DFT results

When CH3CC* → CH2CC* + H* on Ru(10-15) is calculated with r2SCAN+rVV10//rev-vdW-DF2 (remark: not checked against measurements), the reaction energy (each species adsorbed separately) is -0.33 eV.
We ran RPBE//rev-vdW-DF2 on CHC(O)CH2O* → CHC(O)CHO* + H* on Cu(111) (remark: not checked against measurements) and found that its reaction energy (each species adsorbed separately) is -0.24 eV.
We ran r2SCAN+rVV10 on the reaction [C2H5O]* + HfI4 → I* + [C2H5O]HfI3 at a full inhibitor layer of ethanol (bound by EtOH → C2H5O* + ½ H2; 6.7 per nm²), less one molecule per cell, on clean W(110) (slab cell with a surface area of 1.48 nm²) (remark: not checked against measurements; the reference layer relaxed to a lower form) and found that its reaction energy (from the separated reactants to the adsorbed products) is -1.81 eV.
We ran RPBE//rev-vdW-DF2 on the step AlCl(ad) + H(ad) → HCl(ad) + Al(ad) on the Mo (110) facet (remark: this method puts whole depositions too far uphill) and found that its reaction energy (each species adsorbed separately) is 2.34 eV.